Simulation summary

## Ge1 S2 Se2 Sr2 [P2_1/m]
r2SCAN+rVV10 results
rms displacement u_rms of Sr along [100] at T = 298 K: 0.116 angstrom
Sr rms displacement from equilibrium along b, ⟨u_b²⟩^(1/2), at 298 K: 0.149 angstrom
root mean square atomic displacement (Sr, ∥ c, 298 K): 0.099 angstrom
rms displacement u_rms of Ge along [100] at T = 298 K: 0.095 angstrom
Ge rms displacement from equilibrium along b, ⟨u_b²⟩^(1/2), at 298 K: 0.101 angstrom
root mean square atomic displacement (Ge, ∥ c, 298 K): 0.099 angstrom

## BaY2MnS5 [I4/mcm], at 300 K
r2SCAN meta-GGA results
median phonon MFP for thermal transport: 11 nm
median heat-carrier speed: 2.5 km s⁻¹
median τ_ph (heat carriers): 4.3 ps